Simulation summary

According to PBEsol ΔSCF on HSE06 geometries, a Si atom (bonded to 1 H at 1.49 Å and 4 O at 1.69 to 1.75 Å; bonded to the added H; 4.3 Å into the amorphous SiO2 from the interface) at interstitial H (charge -1; 5.3 Å into the amorphous SiO2 from the interface) in a stack of SiO2 on Si(001) under 1.5% biaxial tension (remark: atoms' shifts narrowly missed their lab check; one small model of the interface; the frozen core made Si's shifts 12% too large in test molecules) has a ΔBE (Si 2p, same atom, with defect minus without) of -2.24 eV, an initial-state contribution to the Si 2p core-level shift relative to the same atom without the defect of -2.08 eV and a final-state contribution to the Si 2p core-level shift relative to the same atom without the defect of -0.16 eV.